Calculated properties

indium monophosphide (InP) (F-43m, cubic), ordered Sn-for-In substitution (1 per 8 In sites), electrically neutral F-43m cell of In7SnP8, shear loading along [11-2] on (111), fully relaxed apart from the imposed shear; r2SCAN; separation of the indium–phosphorus neighbours most extended by the load when sheared to 38.5% strain 2.633 Å; separation of the indium–phosphorus neighbours most extended by the load when sheared to 42% strain 2.655 Å; separation of the indium–phosphorus neighbours most extended by the load when sheared to 45.5% strain 2.672 Å; separation of the indium–phosphorus neighbours most extended by the load when sheared to 47.2% strain 2.675 Å; separation of the indium–phosphorus neighbours most extended by the load when sheared to 49% strain 2.673 Å